Computed values

RPBE on r2SCAN geometries run on Al substituting for Ru in amorphous Ru72B28, averaged over sites (remark: not checked against measurements; a learned potential made the glass; some hops differ from the host atom's; sites were chosen for an easy hop of the host's atom) finished: binding energy with an adjacent ruthenium vacancy, positive when binding is favorable = 0.06 eV
RPBE on r2SCAN geometries run on Si on Ru's site in amorphous Ru37Ta37N26, mean over sites (remark: not checked against measurements; a learned potential made the glass; only 1 site gave a value; sites were chosen for an easy hop of the host's atom) finished: binding energy with an adjacent ruthenium vacancy, positive when binding is favorable = 0.50 eV, vacancy-hop activation energy relative to Ru self-diffusion (migration barrier difference minus binding energy) = -0.64 eV
RPBE on r2SCAN geometries run on B on Ru's site in amorphous Ru50Ta50, mean over sites (remark: not checked against measurements; a learned potential made the glass; some hops differ from the host atom's; only 2 sites gave a value; sites were chosen for an easy hop of the host's atom) finished: binding energy with an adjacent ruthenium vacancy, positive when binding is favorable = 0.21 eV
RPBE on r2SCAN geometries run on Mo substituting for Ru in amorphous Ru50Zr50, averaged over sites (remark: not checked against measurements; a learned potential made the glass; some hops differ from the host atom's; sites were chosen for an easy hop of the host's atom) finished: binding energy with an adjacent ruthenium vacancy, positive when binding is favorable = -0.12 eV